{"formula": "W3Se4Te2", "sg": "Cm", "case": "at 4.5 GPa", "xc": "HSE06", "theoretical Eg [eV]": 0.00}
{"formula": "Ga1 Mg2 N4 Sb1", "sg": "Pmc2_1", "xc": "M08-SO", "theoretical Eg [eV]": 4.59}